Calculated properties

Formula, Symmetry, Case, Functional, Remark, Result
SiC, "F-43m, no. 216", "uniaxial tension along [100] superimposed on a constant hydrostatic pressure of 8 GPa, other stress components relaxed, stress and strain relative to the hydrostatic state", r2SCAN, -, ε_trans along [010] at ε_axial = +15% -2.6 %; ε_trans along [010] at ε_axial = +17.5% -2.7 %; ε_trans along [010] at ε_axial = +20% -2.8 %; ε_trans along [010] at ε_axial = +22.5% -2.9 %; ε_trans along [010] at ε_axial = +25% -2.9 %; ε_trans along [010] at ε_axial = +27.5% -2.8 %
individual Ta atom on the (110) surface of Ir, -, -, transition-state theory on r2SCAN+rVV10 with PBEsol's prefactor, this method missed its lab check on barriers; the program warned about an electronic state; the slab's magnetism may be an artefact, site-to-site jump frequency per path along the easiest direction at 25 °C 0.0015 s⁻¹; site-to-site jump frequency per path along the easiest direction at 100 °C 1.6 s⁻¹; site-to-site jump frequency per path along the easiest direction at 250 °C 4300 s⁻¹; site-to-site jump frequency per path along the easiest direction at 400 °C 350000 s⁻¹
α-quartz SiO2, -, "F_{O}–Va_{O} pair, total magnetic moment 1 μB for q = +2 and 0 μB for q = +1, metastable configuration at q = +2", r2SCAN, "one charge is never the lowest (negative U); the pair isn't bound at some charges; one charge would lose its carrier to a band; such barriers missed their lab check, and real ones can be far lower", "height of the crossing point above the initial-state minimum in the configuration coordinate diagram, hole capture at q = +1 0.98 eV"
substitutional W at the Si site 5.0 Å below the Si/Ti-terminated TiSi(210) surface, -, in the b < c < a setting, RPBE on rescaled rev-vdW-DF2 geometries, the same calculation in rev-vdW-DF2 missed its lab check on pure metals, "E_sub (W replacing Si, solid W and Si as references) 3.12 eV"
amorphous oxide with a metal composition of In:Ga:Zn = 5:1:3, -, "Zn atom (bonded to 4 O; 2.37 Å from the defect) at an O vacancy (charge +2; the missing O was bonded to 2 In and 2 Zn; nearest metals In at 2.1 Å, Zn at 2.4 Å, In at 2.5 Å, Zn at 2.7 Å and Zn at 2.9 Å)", HSE06 on r2SCAN geometries, such values missed their lab check; a learned potential made the glass; includes a lasting rearrangement of the glass, ⁶⁷Zn NQCC (C_Q) 29.3 MHz
Rh(111): Rh(CF3C(O)CC(CF3)O)(CO)2* -> Rh(CO)2* + CF3C(O)CC(CF3)O*, -, -, harmonic transition-state theory on r2SCAN+rVV10//rev-vdW-DF2, "the same calculation in rev-vdW-DF2 missed its lab check on barriers; a ligand is bound by another atom than usual; the saddle has no imaginary mode on a rigid slab; the barrier may be far too high, as the path may not begin at the reactant's lowest pose; the slab's lower magnetic state isn't used", "log10 kb (s⁻¹ per site, unit coverages) at 300 °C 9.8"
amorphous Ga-Zn oxide (Ga:Zn = 1:2), -, "O atom (bonded to 2 Ga and 2 Zn; 2.89 Å from the defect) at an O vacancy with one H 2.8 Å away (charge -1; as H on metal; the missing O was bonded to 3 Ga; the metals nearest to the vacant site are Ga at 1.5 Å, Ga at 1.6 Å, Ga at 2.5 Å, Zn at 3.3 Å and Zn at 3.7 Å)", r2SCAN, "such values missed their lab check; a learned potential made the glass; metals trap two of the electrons, and in HSE06 such forms are almost never as stable as charge +1", ¹⁷O C_Q -3.27 MHz; quadrupole asymmetry parameter η 0.32
"aqueous cleavage of the Si-Si bond of SiH2-Si on an edge of a ten-atom cage cut from silicon and capped with H, as on a (100) face (a cluster model of silicon) by acid hydrolysis with H3O⁺", -, "3 extra explicit H2O, [etchant] = 1 M, direct route, no adduct", PBE0-D3(BJ)/SMD//B3LYP-D4, "this method missed its lab check; probably too high, as the hydronium must stay beside the bond", "Gibbs free energy of the reactant complex relative to the separated reactants at 25 °C 30.4 kJ/mol; transition-state free energy relative to infinitely separated reactants at 25 °C (Si–O bond forms as Si–Si bond breaks, with 2 H transfers) 170.8 kJ/mol; product-complex free energy at 25 °C, referenced to the free reactants 22.6 kJ/mol"
CH3CH2CHC adsorbed on the Al-terminated Ni2Al3(10-11) surface, -, -, r2SCAN+rVV10//rev-vdW-DF2, the same calculation in rev-vdW-DF2 missed its lab check, "E_f (vs. CH4(g), H2(g)) 3.07 eV"
self-trapped holes (a peroxide at charge +2) in amorphous Ga-Zn oxide (Ga:Zn = 1:5), -, "EF at the CBM, relative to the defect-free film", HSE06, "a learned potential made the glass; not checked against measurements, and a related check on crystals missed", standard deviation of the site-resolved formation energy at the valence band maximum (q = +2) 0.39 eV
an O vacancy near the interface of amorphous SiO2 on β-Ga2O3(-201), -, "3.7 Å into the β-Ga2O3 from interface 1, at a site bonded to 3 Ga, Fermi level at the VBM of β-Ga2O3, against O2 molecules", r2SCAN, one site in one model; not checked against measurements, E^f (q = 0) 4.38 eV
C on Si's site with added H near the interface of SiO2 on Si0.75Ge0.25(001) strained to Si, -, distance from interface 1 into the Si0.75Ge0.25: 3.5 Å, r2SCAN, one site in one model; one charge is only metastable; the same calculation in HSE06 missed its lab check, (+1/0) charge transition level above the VBM of Si0.75Ge0.25 -0.39 eV
cubic Y2O3, -, "Ca_{Y}–Ge_{Y} pair, charge 0, on the Y site with 6 O at 2.25 to 2.33 Å, atom: Ca with 6 O at 2.27 to 2.62 Å, part of the defect", PBEsol ΔSCF on r2SCAN geometries, "such values missed their lab check, which had only other elements", Ca 2p binding energy minus that of calcium substituting for yttrium in charge state -1 0.45 eV
amorphous Si3N4 with 4.3 NH2 and 4.3 NH per nm², -, "band of the symmetric N-C stretch of CH3 bonded to N (the lower in wavenumber of 2 such; one mode per cell) at the reacting site after the step N-H* + Hf(NMe2)4 → N-Hf(NMe2)3* + HNMe2, 1.2 nm² cell", PBEsol, "not checked against measurements; one small patch, and a learned potential made the glass; the product may have lower forms", absolute IR intensity A per cell (E-field perpendicular to the surface) 0.7 km/mol
β-Ga2O3, "C2/m, no. 12", "Fe_{Ga} center, octahedral Ga site, charge state +1, 2 unpaired electrons, no free-carrier scattering, 1×10²⁰ cm⁻³", HSE06 (partly with r2SCAN force constants) + T-matrix and Boltzmann transport, the same calculation in r2SCAN missed its lab check on dopants that give free carriers; the defect's scattering is probably a little low; leaves out scattering by the defect's spin or reorientation; the change in the bonds probably reaches beyond the atoms calculated; the longest shear waves are probably too slow, avg. phonon-defect relaxation rate 1/τ_def (f = 1 THz) 0.072 ns⁻¹
H-terminated Ge(110) (apart from the reaction site), -, "band of the bend of GeH bonded to three Ge (2 modes per cell) beside the reacting site before the step GeH4(g) → GeH3* + H* (at two bonded surface atoms (bare Ge and bare Ge)), supercell cross-section 1.4 nm²", r2SCAN+rVV10, -, harmonic vibrational frequency of the band's lowest mode 566 1/cm; harmonic vibrational frequency of the band's highest mode 580 1/cm
hydrogen-passivated Si0.5Ge0.5(100)-2×1 surface with a single H bonded to every dimer atom, -, "etch step (*Si)Ge(OH)3 + H2O(g) + H2O(g) → *SiH + Ge(OH)4(g) + H2O(g) (H2O breaking the last Ge-Si back bond, with a second H2O as the proton's relay; once the site has reacted with 2 H2O), reaction site: Ge, initial bonds to O: 1.78, 1.79 and 1.80 Å, to Si: 2.39 Å, bond broken: 2.39 Å, cell area: 1.22 nm²", rev-vdW-DF2//r2SCAN+rVV10, not checked against measurements; one random arrangement of the alloy, total binding energy of the two coadsorbed reactants relative to the free molecules and surface (negative if bound) -1.06 eV
SiO2/Si(110) interface, -, O atom (bonded to 2 Si at 1.64 to 1.67 Å with an angle of 141°; 2.6 Å from the defect's centre; 0.4 Å into the Si from the interface) at a Si vacancy (charge -1; spin moment 1 μB; 2.9 Å into the Si from the interface) in a stack, PBEsol ΔSCF on HSE06 geometries, atoms' shifts narrowly missed their lab check; one small model of the interface; the mean of any spin-split line; includes this model's interface dipole, "O 1s BE shift (reference: mean peak position inside the amorphous SiO2, defect absent) -1.33 eV"
SnO2 (P42/mnm) with Te on 4.17% of the Sn sites (1.1×10²¹ cm⁻³), -, "periodic array of neutral dopants, at the undoped r2SCAN lattice, no spin-orbit coupling", LAK on r2SCAN geometries, not checked against measurements, calculated center of gravity of the in-gap impurity band relative to the valence-band maximum 1.57 eV; calculated in-gap impurity band minimum (energy above the VBM) 1.22 eV; calculated upper edge of the in-gap impurity band relative to the VBM 1.66 eV; occupancy of the in-gap impurity band 100 %; weight of the in-gap impurity states on the Te site 27 %; proportion of the impurity-induced gap states on the tellurium atom's nearest neighbours 50 %
the gas-phase dissociative electron attachment e⁻ + ScCl2(OSiMe3) → ScCl2⁻ + OSiMe3, -, -, PBE0-D3(BJ)//ωB97X-D3(BJ), not checked against measurements, thermochemical threshold Eth(0 K) 4.26 eV
"GaMe3 adsorbed on GaN(10-10), with one OH on each top Ga and one H on each top N", -, associative (non-dissociative) adsorption at 1.01 nm⁻², r2SCAN+rVV10, not checked against measurements, adsorbate binding energy Eb (more negative = stronger binding) -1.05 eV
hydrolysis of the Si–N bond in the silicon nitride cluster model Si(NH2)2(OH)-NHSiH3 by water in aqueous solution, -, "associative pathway in pure water, 6 extra explicit H2O", LC-ωPBE-D3(BJ)/SMD//B3LYP-D4, this method missed its lab check, "G(fifth intermediate, adduct) − G(separated reactants) at 25 °C 4.1 kJ/mol; product-complex free energy at 25 °C, referenced to the free reactants -47.9 kJ/mol"
NbN, "Fm-3m, no. 225", "uniaxial strain εzz, z ⊥ (100), εxx = εyy = εxy = 0", RPBE, "in r2SCAN the structure is unstable, or nearly so, even before it's strained", true stress at 1.2% tensile strain 6.89 GPa; true stress at 3% tensile strain 14.9 GPa; true stress at 6% tensile strain 23.7 GPa; true stress at 9% tensile strain 28.0 GPa; true stress at 12% tensile strain 29.9 GPa; true stress at 13.5% tensile strain 30.1 GPa
interstitial Co in amorphous MgSiO3, -, "q = +3, average of the lowest-energy sites of the cells", r2SCAN, a learned potential made the glass, Bader charge of Co 1.69 e; total spin magnetic moment 4 μB